Calculated properties

Calculations on an In atom (bonded to 6 O; 3.48 Å from the defect) at an O vacancy (charge 0; the missing O was bonded to 1 Ga and 2 Zn; nearest metals Zn at 1.5 Å, Ga at 1.7 Å, Zn at 1.9 Å, Zn at 3.2 Å and Zn at 3.5 Å) in amorphous InGaZnO4 cooled from the melt at 3 K/ps with DFT (r2SCAN) (remark: such values missed their lab check, which had only other elements; a learned potential made the glass) yield a C_Q(¹¹⁵In) of -358 MHz and an asymmetry parameter η of the electric field gradient tensor of 0.48.